r2SCAN+rVV10 gives the (110) face of Ti3FeN (Cmcm) (5.7-Å-thick slab) a work function of 3.09 eV. HSE06 gives Mn2Co4Ga2C (I4/mmm) a theoretical band gap of 0.00 eV. r2SCAN+SOC predicts that the (001) face of CaIn2Ir4Sn4 (I-42m) (9.6-Å-thick slab) (remark: doubtful: it includes the strain energy of another functional's geometry) has a surface energy of 1.51 J/m². BEEF-vdW predicts that a Mg substitutional on Sb in LiCu2SbSe4 (I-42m) (1/4 substitution) has a theoretical gap between filled and empty levels of 0.000 eV. r2SCAN+SOC gives a neutral H vacancy in a sheet of LuHCl (24-atom cell, from the pure elements) a formation energy of 0.82 eV. PBEsol predicts that Cu3In (P6_3/mmc) has a density of states within about 0.2 eV of the Fermi level of 0.318 states/eV per atom. HSE06 gives the (101) face of SrBe2N2 (I4/mcm) (8.9-Å-thick slab) a theoretical band gap of 2.69 eV. rVV10 predicts that an In substitutional on W in TiW2NbSe8 (P-6m2) (In doping level: 25%) has a density of states within about 0.4 eV of the Fermi level of 0.447 states/eV per atom. r²SCAN predicts that AgCd2InS4 (Cm) has a lattice constant a of 15.14 Å, a lattice constant b of 4.131 Å and a lattice constant c of 7.197 Å. HSE06 predicts that a S substitutional on As (site 2 of 6) in In6GaPAs6 (Cm) (1/18 substitution) has a theoretical gap between filled and empty levels of 0.000 eV. PBEsol predicts that the (001) surface of InNbO4 (P2/c) (7.7 Å film) has an electron affinity of 3.97 eV. r²SCAN gives a neutral missing Rh atom in RhCo2Pt (P4/mmm) (32-atom simulation cell) a density of states within about 0.4 eV of the Fermi level of 0.862 states/eV per atom, a spin polarisation near the Fermi level of -60.50 %, a net spin moment of the cell of 43.81 μB and a largest spin moment on one atom of 2.256 μB. r²SCAN gives ordered In0.2Ga0.2Al0.6Sb (P1) a lattice constant a of 4.412 Å, a lattice constant b of 6.241 Å and a lattice constant c of 11.69 Å. HSE06 predicts that a C substitutional on P (3-fold site) in AlB2N2P (P3m1) (C doping level: 12.5%) (remark: doubtful: the k-mesh, or the interpolation on it, may be too coarse) has a density of states within about 0.4 eV of the Fermi level of 0.071 states/eV per atom. HSE03 predicts that the (11-20) face of Ga3Al2N2As3 (R3m) (3.7-Å-thick slab) has an ionization potential of 5.89 eV. HSE06 predicts that the (110) face of CaYAgAl (F-43m) (12.8-Å-thick slab) has a work function of 3.38 eV. r²SCAN predicts that the (100) face of Sc4FeCo3 (I4/mmm) (10.8-Å-thick slab) has a net magnetic moment of 0.33 μB per atom. PBEsol gives ordered Li2MnBr3.5Cl0.5 (Imm2) (widely separated impurity pair) a net spin moment of the cell of 20 μB, a largest spin moment on one atom of 4.466 μB and an interaction energy of the pair (negative for attraction) of -0.002 eV. r²SCAN predicts that Nb substituting for Ti (site 3 of 4) in HfTi4C2N3 (R3m) (1 in 16) has a density of states within about 0.4 eV of the Fermi level of 0.338 states/eV per atom. r2SCAN+D4 gives neutral As on the P site (site 1 of 2) in ordered AlP0.75As0.25 (Pmm2) (relative to the pure elements, supercell of 32 atoms) (remark: doubtful: it includes the strain energy of another functional's geometry) a formation energy of 0.24 eV. mBEEF predicts that an Au substitutional on Ru (8-fold site) in NbRu2RhAl2 (P4mm) (1/8 substitution) has a density of states within about 0.4 eV of the Fermi level of 0.452 states/eV per atom. HSE06 predicts that a neutral missing Pd atom (site 1 of 5) in TiPd14Sn (P4/mmm) (relative to the pure elements, supercell of 32 atoms) (remark: doubtful: it includes the strain energy of another functional's geometry) has a formation energy of 1.65 eV. PBEsol predicts that Zn substituting for Cd in Cu2CdSnS4 (Pmn21) (1 in 4) has a theoretical gap between filled and empty levels of 0.000 eV. r²SCAN predicts that PdAu5Cu4 (Cmmm) has a volume of 14.9 Å³ per atom.